DFT results

With rev-vdW-DF2, we obtain for HfTiSnSe5S [Cm] a volume of 24.2 A^3/atom.